DFT results

| formula | symmetry | system | functional | remark | result |
|---|---|---|---|---|---|
| gaseous SeCl(NH2) | - | name: amidochloroselenium | ωB97X-D3(BJ) | - | zero point energy (ZPE) 0.766 eV; lowest normal-mode frequency (harmonic) 214 cm^-1; highest harmonic vibrational frequency 3679 cm^-1 |
| bulk Pt | Fm-3m | etch reaction Pt(s) + 2 HCl(g) + 2 NH3(g) → PtCl2(NH3)2(g) + H2(g) | RPBE//r2SCAN+rVV10 | only r2SCAN+rVV10 has a lab check's verdict | energy of the overall reaction per atom removed -0.69 eV |
| AlMe2Cl adsorbed on amorphous Al2O3 with 7.2 OH per nm² | - | associative (non-dissociative) adsorption at 0.90 nm⁻² | r2SCAN+rVV10 | one small patch, and a learned potential made the glass; the surface is metastable, as it has a lower form; a bond of the surface opens | surface distortion energy 0.64 eV; deformation energy of the adsorbate 0.59 eV; adsorbate-slab interaction energy, excluding deformation energies -3.47 eV; dispersion component of the adsorption energy from the nonlocal correlation functional -0.32 eV |
| CH3CH(C)NCHCNC(CH2)CH2(ads) → CH3CH(C)NCHCNC(CH)CH2(ads) + H(ads) on the Ni(111) surface | - | - | RPBE//rev-vdW-DF2 | - | reaction barrier measured from the adsorbed reactant 1.30 eV |
| gas-phase reaction Ti(C5Me5)(OMe)3 → Ti(C5Me5)(OMe)2 + OMe | - | - | PBE0-D3(BJ) | not checked against measurements | bond strength as the dissociation enthalpy at T = 298 K 335.4 kJ mol⁻¹; ΔS_rxn at 298 K and 1 bar 182 J/(mol K) |
| amorphous In-Ga-Zn oxide (In:Ga:Zn = 5:1:6) | - | H atom (of a hydroxyl; nearest O at 1.014 and 1.59 Å; its O has Zn at 2.02 Å (which has 4 O), In at 2.13 Å (5 O), In at 2.52 Å (6 O)) at interstitial H (charge +1; as a hydroxyl; nearest metals Zn at 2.5 Å, In at 2.5 Å, Ga at 2.6 Å, Zn at 2.7 Å and Zn at 3.0 Å) | HSE06 on r2SCAN geometries | such values missed their lab check, which had only other elements; a learned potential made the glass; includes a lasting rearrangement of the glass | ²H quadrupole coupling constant C_Q 0.161 MHz; EFG asymmetry parameter η 0.07 |
| amorphous Si3N4 with 4.3 NH2 and 4.3 NH per nm² | - | reaction N-H* + MoO2Br2 → N-MoOBr2(OH)*, 1.16 nm² cell | rev-vdW-DF2//r2SCAN+rVV10 | r2SCAN+rVV10 missed its lab check on barriers; a lower path may exist; its edge-sharing tetrahedra may be unusually reactive; one patch of a glass that a learned potential made; the slab has a lower form | activation barrier from the adsorbed state 0.87 eV; saddle-point energy relative to the isolated reactants -0.48 eV |
| polar orthorhombic (Pca21) Hf0.5Zr0.5O2 with Zn on 6.25% of the cation sites and compensating vacancies on 3.12% of the O sites | - | stress-free, one quasi-random Hf15Zr15Zn2O62 cell | r2SCAN+rVV10 | - | Z*(Zn), mean 2.43 e; Z*(Hf), mean 5.19 e; Z*(Zr), mean 5.30 e; Z*(O), mean -2.61 e |
| IGZO (InGaZnO4) | No. 10 | interstitial oxygen (O_i), row-ordered Ga/Zn, charge state +1, C1 symmetry (close to Cs) | HSE06 at r2SCAN's lattice | - | O-O bond distance at the defect site 1.300 angstrom |
| CH2CHC adsorbed on the Mo/N-terminated (001) surface of β-Mo2N | - | - | rev-vdW-DF2 | this method missed its lab check; the program warned about an electronic state | ΔE_form (ref. CH4(g) and H2(g)) 2.12 eV |
| decomposition of adsorbed SiH3Cl to adsorbed SiH2Cl and adsorbed H on silicon-terminated HfSi(210) (indexed with b < c < a) | - | - | optB88-vdW//rev-vdW-DF2 | not checked against measurements | energy change of the surface reaction, each species adsorbed on its own 0.00 eV |
| diamond cubic Si | Fd-3m | W on Si's site, neutral, 2 unpaired electrons | PBEsol (partly with r2SCAN force constants) + T-matrix and Boltzmann transport | the same calculation in r2SCAN missed its lab check; leaves out scattering by the defect's spin or reorientation; from a small supercell, whose images affect the defect strongly | κ_lat(300 K) at a defect concentration of 1×10¹⁷ cm⁻³ 129 W/mK; lattice thermal conductivity at 300 K for a defect concentration of 1 × 10¹⁸ cm⁻³ 120 W/mK; κ_L at 300 K with 1 × 10¹⁹ defects/cm³ 93.1 W/mK; κ_latt(300 K) at a defect concentration of 1×10²⁰ cm⁻³ 45.7 W/mK |
| transition state in the aqueous cleavage of the Si-O bond of Si(CH3)2-O in the ring Si(CH3)2O(SiH2O)2 (a cluster model of a low-k organosilicate) by water | - | 3 further explicit waters, in pure water, direct path with no adduct; at this point: Si-O forms, Si-O breaks and 4 H transfers | B3LYP-D4/C-PCM | - | d(Si–O) for the bond to the leaving group 2.753 angstrom; imaginary frequency magnitude 119 cm^-1; length of the forming Si–O bond 1.804 angstrom; angle θ between the incipient bond and the bond to the leaving group (LG) 170 ° |
| near-interface O vacancy in a-Al2O3/β-Ga2O3(-201) | - | 0.7 Å into the amorphous Al2O3 from interface 2, total charge +1, reaction: H in the O vacancy → the vacancy + H on a nearby anion | HSE06 | one path at one site in one model; the products have a lower arrangement; not checked against measurements | reverse barrier 0.03 eV; E_FS − E_IS 2.39 eV |
| gaseous PdMe2 | - | name: dimethylpalladium | ωB97M-V//ωB97X-D3(BJ) | - | C 2p contribution to the orbital occupied by the extra electron at the optimized anion geometry 41 %; Pd 4d contribution to the orbital occupied by the extra electron at the optimized anion geometry 36 %; Pd 5s contribution to the orbital occupied by the extra electron at the optimized anion geometry 12 %; fraction of the excess-electron orbital not spanned by the occupied free-atom shells at the anion equilibrium geometry 8 %; √⟨r²⟩ of the excess-electron orbital at the anion's equilibrium structure 1.7 angstrom |
| zinc oxide (ZnO) | - | ruthenium replacing zinc (Ru_Zn), most favourable atomic arrangement for each defect charge | DD-r2SCAN | not checked against measurements | Ω_rel at q = 0 6.6 Å³; slope of the defect formation energy versus biaxial strain in the (001) plane (tensile positive) for charge state 0 -82 meV/%; dE_f/dε for uniaxial stress ∥ [100] (ε > 0 in tension, q = 0, min. over orientations) -39 meV/%; dE_f/dε for uniaxial stress ∥ [100] (ε > 0 in tension, q = 0, max. over orientations) -14 meV/% |
| amorphous In-Ga-Zn oxide (In:Ga:Zn = 2:1:1) | - | Zn atom (with a share of the trapped electrons; neighbours O at 1.88, 2.04 and 2.25 Å; nearest metal In at 2.86 Å; 1.59 Å from the defect) at an O vacancy (charge 0; the missing O was bonded to 2 In and 2 Zn; nearest metals Zn at 1.6 Å, In at 1.9 Å, In at 2.2 Å, Zn at 2.4 Å and In at 3.5 Å) | r²SCAN | not checked against measurements; a learned potential made the glass; with the core hole its sign may differ | initial-state Zn 1s binding energy relative to the average for zinc in the defect-free film 1.15 eV; Zn 1s binding energy shift in the initial-state approximation, relative to the same atom without the defect 1.25 eV |
| decomposition of chemisorbed or physisorbed CH2NH to surface-bound CHNH and H on N/Ti-terminated TiN(100) | - | - | r2SCAN+rVV10//rev-vdW-DF2 | the same calculation in rev-vdW-DF2 missed its lab check | reaction barrier measured from the adsorbed reactant 1.12 eV; transition-state energy referenced to the vapour-phase reactant -0.02 eV |
| single Fe adatom on suspended monolayer 1H (trigonal prismatic) MoS2 with one Mo site occupied by Re | - | at the top of the penetration barrier | r2SCAN+rVV10 | - | distance of the atom from the monolayer mid-plane 0.00 angstrom; q_Bader(Fe) 0.53 e; Hirshfeld-partitioned spin magnetization on Fe 1.35 μ_B; total magnetization 1 μ_B; shortest iron–molybdenum distance 2.25 angstrom; shortest iron–rhenium distance 2.25 angstrom |
| gaseous WF5(OiPr) | - | name: pentafluoro(isopropoxo)tungsten | ωB97M-V without VV10//ωB97X-D3(BJ) | - | net dipole moment 5.33 D |
| Br⁻ + NbBr4⁺ ion-pair channel of gas-phase NbBr5 under electron impact | - | - | PBE0-D3(BJ)//ωB97X-D3(BJ) | not checked against measurements | thermochemical threshold at 0 K 6.40 eV |
| bare ruthenium(0001) | - | reaction [C5H6O2]H* + HfCpCl3 → [C5H6O2]Hf(C5H5)Cl2* + HCl (HfCpCl3 = trichloro(cyclopentadienyl)hafnium) at a full inhibitor layer of acetylacetone (enol) (bound by Hacac → C5H7O2* + ½ H2; 2.5 per nm²), 1.57 nm² supercell, gas pressure 10 Pa | transition-state theory on optB88-vdW//r2SCAN+rVV10 | not checked against measurements; from a constrained structure, not a true saddle; the products lie above the transition state; with estimated vibrations | log10(r_net / s⁻¹) per site at 150 °C, competing reactions neglected -0.2; log10(r_net / s⁻¹) per site at 250 °C, competing reactions neglected -0.2; log10(r_net / s⁻¹) per site at 350 °C, competing reactions neglected -0.3 |
| Au2 Ca5 | No. 15 | r2SCAN-optimized geometry with lattice parameters b < c < a | r2SCAN with spin–orbit coupling | - | resistivity scaling figure of merit ρλ (constant-λ approximation, from orientation-averaged σ) 24.7 ×10⁻¹⁶ Ω m² |
| Cl⁻ formation from gas-phase GeOCl⁻ by neutral loss of GeO | - | - | ωB97M-V//ωB97X-D3(BJ) | not checked against measurements | D(0 K) 1.32 eV |
| clean (110) surface of molybdenum | - | adsorbed product of the step W(CO)5* → W(CO)4* + CO* (earlier: W(CO)6 dissociates at its bond to CO), adsorbed at an areal density of 0.89/nm² | r2SCAN on r2SCAN+rVV10 geometries | the product may have lower forms | work function of the adsorbate-covered surface 5.03 eV |
| a Si dangling bond (backed by three Si) near the interface of Al2O3 on Si(001) | - | 0.9 Å into the Si from interface 1, the upper (001) face of Si against Al2O3, total charge 0, reaction: Si• + HF → Si-F + H | r²SCAN | one path at one site in one model; the start was held apart, and is no minimum; the released atom ends up bonded, not free; the path dips below its start; not checked against measurements | relative energy of the initial state (zero: separated neutral dangling bond and HF gas molecule) -0.38 eV |
| the aqueous cleavage of the V-O bond of VO(OH)2-OVO(OH)2 (a cluster model of V2O5) by F⁻ | - | 3 further explicit waters, etchant at 1 mol/L, a path on which the metal first binds the new group | PBE0-D3(BJ)/SMD//B3LYP-D4 | this method missed its lab check; in ωB97M-V/SMD it lies below a neighboring minimum, so is no barrier from that side; includes the metal's uptake of water; the metal may hold too few waters; forms with a further bridge, which can be much lower, were left out | free energy at 25 °C of the second activated complex (2 hydrogen transfers) relative to the sum of the individual reactant free energies -4.5 kJ mol⁻¹ |
| wurtzite Al0.83Sc0.17N with 12.5% Lu on the cation sublattice | - | fully relaxed, one Al34Sc8Lu6N48 SQS, uniform switching through the layered hexagonal (P6_3/mmc) structure | PBEsol | not checked against measurements | energy barrier for polarization reversal 91.1 meV per formula unit; energy of the switched state relative to the initial state, with the dopant sites unchanged -0.5 meV per formula unit; half of the polarisation reversal 2P_s along the c-axis 110.6 μC/cm2 |
| gaseous Mg(NCO)2 | - | name: bis(isocyanato)magnesium | ωB97X-D3(BJ) | - | zero point energy (ZPE) 0.734 eV; lowest normal-mode frequency (harmonic) 29 cm^-1; highest harmonic vibrational frequency 2363 cm^-1 |
| gaseous PH2(iPr) | - | name: isopropylphosphine | r2SCAN-D4//ωB97X-D3(BJ) | this method's mean absolute error is over its lab check's limit | vertical ionization energy 9.10 eV |
| a-Si3N4 (4.3 NH2/nm², 4.3 NH/nm²) vs. a-SiO2 (4.1 OH/nm²) | - | initial uptake of Hf(NO3)4 with no inhibitor, 10 Pa precursor partial pressure | transition-state theory on ωB97M-V//r2SCAN+rVV10 (no better than guessing on published processes) | r2SCAN+rVV10 missed its lab check on sticking probabilities; first steps on ideal surfaces, not a film's selectivity; one patch of a glass that a learned potential made; the limits are for a further step that takes 1 s or no time; the slab has a lower form; this approach missed its lab check on selectivity; uptake on Si3N4 may be too high | lower limit of log10 of the uptake rate on Si3N4 over that on SiO2 at 150 °C 0.0; upper-bound log10 uptake-rate ratio Si3N4/SiO2 at 150 °C 1.1 |
| hexagonal lanthana | - | potassium interstitial (K_i) | DD-RSH-CAM | this charge state isn't settled | nearest-neighbour K–O distance, charge state +1 2.48 angstrom; nearest-neighbour K–O distance, charge state -1 2.45 angstrom |